Calculated properties

1. amorphous indium-gallium oxide (1:5 In:Ga), O atom (neighbours Ga at 1.88 Å (which has 4 O), Ga at 2.04 Å (4 O), Ga at 2.04 Å (4 O), In at 2.19 Å (6 O); 2.34 Å from the defect) at interstitial H (charge -1; as H on metal; nearest metals Ga at 1.6 Å, Ga at 1.9 Å, Ga at 2.6 Å, Ga at 2.9 Å and Ga at 3.0 Å): r²SCAN (remark: such values missed their lab check; a learned potential made the glass; usually not the lowest form at this charge; the sign means little, as η is near 1) C_Q(¹⁷O) -2.29 MHz, ηQ 0.93
2. SiH2Cl2 adsorbed on Si-terminated tetragonal WSi2(112) precovered with 9.6 CO per nm², 1.24 nm² cell: optB88-vdW//rev-vdW-DF2 (remark: the same calculation in rev-vdW-DF2 missed its lab check on clean surfaces; the surface itself rearranges; the layer rearranges into a lower form than its reference; the layer has a lower arrangement that the search missed; the search may have missed a lower arrangement of the layer; may include a further rebuilding of the surface; the layer is metastable) adsorption energy E_ads (negative = bound) -0.45 eV, change in adsorption energy relative to the clean surface (positive = weaker binding) 0.00 eV
3. hydroxylated m-ZrO2(-111) slab with 4.5 bridge-bonded OH per nm² of surface, surface O atom (bonded to Zr, and to Zr of the adsorbate; 0.6 Å above the adsorbate-free surface's top heavy atom; one of 2 alike) beside the adsorbed product of the step O-H* + (O)2Zr(NMe2)2* → (O)3Zr(NMe2)* + HNMe2 (earlier: Zr(NMe2)4 binds at O-H and loses NMe2 as HNMe2, then the grafted group loses NMe2 as HNMe2 to another O-H), 0.75 nm⁻² coverage: r2SCAN+rVV10 (remark: the product may have lower forms) internuclear distance of the oxygen-zirconium bond 2.03 Å, surface–adsorbate O–Zr bond length 1.90 Å
4. wurtzite gallium nitride, As-Fe pair (As(N)–Fe(Ga)), charge -1, spin 2, about C1 symmetry, nucleus: Ga with 4 N at 1.90 to 1.96 Å, 3.27 Å from the atom with the most spin: PBEsol on HSE06 geometries (remark: the isotropic part lacks core polarization) isotropic hyperfine parameter a(⁶⁹Ga) 12.1 MHz, anisotropic part (A∥ − a_iso)/2 of the ⁶⁹Ga hyperfine interaction 0.79 MHz